Simulation summary

Sn₆NbOF₁₅ (#9) by r2SCAN -> volume 17.7 Å³ per atom